Calculated properties

According to DFT (PBEsol), S on the Ni site at the Σ3 (112)[1-10] symmetric tilt grain boundary of CsCl-type NiAl (1.24 solute atoms per nm²) (remark: not checked against measurements) has a segregation energy from the same sort of site in bulk NiAl (negative if bound) (most stable site) of -0.70 eV.